Computed values

Calculations on the point defect Cr_In in cubic In₂O₃ (charge +2, spin 1/2, on the In site with 6 O at a mean 2.19 Å, about C2 symmetry, nucleus: In with 6 O at 2.16 to 2.33 Å, 3.73 Å from the atom with the most spin, mean of 2 alike) with hybrid DFT (HSE06) (remark: the isotropic part lacks core polarization) yield an isotropic ¹¹⁵In hyperfine coupling a of 15.2 MHz and an axial ¹¹⁵In hyperfine coupling b (A∥ = a + 2b) of 0.66 MHz.